Simulation summary

| Compound | Space group | System | Theory | Remark | E_form [eV atom⁻¹] |
|---|---|---|---|---|---|
| Ag2 Au5 In3 | C2/c, no. 15 | - | hybrid DFT (HSE06) | doubtful: it includes the strain energy of another functional's geometry | -0.12 |
| CsRbCd2P2 | P-3m1 | - | DFT (r2SCAN) | - | -0.46 |
| Mg5 Sr1 | P6/mmm, no. 191 | - | hybrid DFT (HSE06) | - | -0.05 |
| Sc7InN8 | P4/mmm | - | r2SCAN+SOC | - | -1.90 |
| ordered In0.25Ga0.375Al0.375As | R3m, no. 160 | - | r2SCAN-L | doubtful: it includes the strain energy of another functional's geometry | -0.45 |
| Ir2 Ti1 | Fd-3m, no. 227 | - | DFT (r2SCAN) | - | -0.43 |
| Ga1 Ir2 La1 Ti1 | I-4m2, no. 119 | - | PET-OMat-S (machine-learned potential) | - | -0.79 |
| Fe1 Ni3 V2 Zn6 | I4mm, no. 107 | - | DFT (r2SCAN) | doubtful | -0.13 |
| Ag1 Au1 Co1 Ni1 Sn4 | Cm, no. 8 | - | BEEF-vdW | - | -0.06 |
| Ag3 Au1 La3 | Imm2, no. 44 | - | PET-OMat-S (machine-learned potential) | - | -0.42 |
| ordered Si2Se0.5S0.5 | P-1, no. 2 | - | DFT (LDA) | - | -0.21 |
| Mg2 Pd1 Sc2 | I4/mmm, no. 139 | - | SevenNet-l3i5 (machine-learned potential) | - | -0.37 |
| Rh2 Y2 Zn1 | C2/c, no. 15 | - | PET-OMat-S (machine-learned potential) | - | -0.75 |
| O1 S1 Se6 Si4 | Cm, no. 8 | - | r2SCAN+D3(BJ) | - | -0.77 |
| Zr4Ru | I4/m | - | PET-OMAD-S (machine-learned potential) | - | -0.27 |
| As2 S1 Se3 Sr1 | P1, no. 1 | - | hybrid DFT (HSE06) | - | -0.70 |
| Rb2 Se4 Sn2 Sr1 | C2/m, no. 12 | - | PET-OMat-S (machine-learned potential) | - | -1.07 |
| As2 In5 N2 P1 | R3m, no. 160 | - | DFT (LDA) | doubtful: it includes the strain energy of another functional's geometry | -0.01 |
| In5 Zn2 Zr4 | P2/m, no. 10 | - | SOGGA | doubtful: it includes the strain energy of another functional's geometry | -0.36 |
| ordered MoS0.6Se1.4 | Cm, no. 8 | two-dimensional structure, number of layers: 1 | HSE06+D3(BJ) | doubtful: it includes the strain energy of another functional's geometry | -0.69 |
| Fe2 Ge1 Mn1 N1 | I4/mcm, no. 140 | - | SevenNet-0 (machine-learned potential) | - | -0.22 |
| Al2 Ga1 Te3 | C2/m, no. 12 | - | r2SCAN+rVV10 | doubtful: it includes the strain energy of another functional's geometry | -0.44 |
| HfIrGe | P63mc | - | DFT (LDA) | doubtful: it includes the strain energy of another functional's geometry | -0.78 |
| ordered Mg0.5Hg0.5Se0.25Te0.75 | Pm, no. 6 | - | DFT (PBEsol) | - | -0.53 |